Task: estimate the HSE06 result for Ag₂SbGaTe₄ (Aem2, no. 39).
Answer: calculated band gap 0.8 eV

Task: estimate the HSE06+D3(BJ) result for C₁₄H₁₄N₄S₆ (P1̄, no. 2).
Answer: calculated band gap 1.2 eV

Task: estimate the PBEsol result for Cu2CdGeTe4 (I-4) (on the lattice of Cu2ZnGeTe4).
Answer: calculated band gap 0.0 eV

Task: estimate the PBEsol result for PbSbSe2I (C2/m) (at 4.5 GPa).
Answer: calculated band gap 0.6 eV

Task: estimate the HSE06 result for SrPbW₂O₈ (I4̄, no. 82).
Answer: calculated band gap 4.9 eV

Task: estimate the LDA result for vanadium(II) selenide (P6₃/mmc, no. 194) ((101̄0) in-plane biaxial strain of +2.4%, no out-of-plane cell relaxation) (remark: not the ground state).
Answer: calculated band gap 0.0 eV

Q: What does PBEsol give for AgCu (R-3m) (+0.75% uniaxial strain along [0001])?
A: The calculated band gap is 0.0 eV.

Task: estimate the HSE06 result for NaPb₂F₅ (I4/mmm, no. 139).
Answer: calculated band gap 5.2 eV

Q: What does PBEsol give for Mn₂Au₅Si (Pbam, no. 55)?
A: The calculated band gap is 0.0 eV.

Q: What does PBEsol+DMFT give for Ru₃Rh₄Co (Amm2, no. 38)?
A: The calculated band gap is 0.0 eV.

Task: estimate the HSE06 result for Ta3Co5 (Cmmm).
Answer: calculated band gap 0.0 eV

Q: What does HSE06 give for ZnPtF₆ (P3̄1c, no. 163)?
A: The calculated band gap is 4.3 eV.

Q: What does B1WC give for C₁₄H₁₆Cl₂N₂O₆ (P1̄, no. 2)?
A: The calculated band gap is 2.5 eV.

Task: estimate the HSE06 result for Rb₂Na₂Cu₂SbP (Pm, no. 6).
Answer: calculated band gap 0.9 eV

Task: estimate the PBEsol result for ScSbS2 (C2/c).
Answer: calculated band gap 0.0 eV

Task: estimate the HSE06 result for LiZrCoPb (P4/nmm).
Answer: calculated band gap 0.0 eV

Q: What does TPSS give for Ge3Sn2SeTe4 (Imm2) (remark: doubtful: the gap is so narrow that the bands may be crossed or inverted)?
A: The calculated band gap is 0.0 eV.

Q: What does HSE06 give for Ge₂Sn₂TeSSe₂ (Cm, no. 8)?
A: The calculated band gap is 0.9 eV.

Q: What does r2SCAN give for Cd7ZnS6Se2 (P3m1)?
A: The calculated band gap is 1.2 eV.

Task: estimate the HSE06 result for Au2GaTe3 (Cc).
Answer: calculated band gap 0.0 eV

Task: estimate the r2SCAN result for dolomite (CaMgC₂O₆) (+0.8% [112̄0] uniaxial strain).
Answer: calculated band gap 5.9 eV

Q: What does HSE06 give for CoNiPt₂ (P1̄, no. 2)?
A: The calculated band gap is 0.0 eV.

Task: estimate the PBE0 result for molybdenum(VI) sulfide (P6₃, no. 173).
Answer: calculated band gap 1.5 eV

Task: estimate the HSE06+D3(BJ) result for Sb2AsSe2 (C2/m).
Answer: calculated band gap 0.3 eV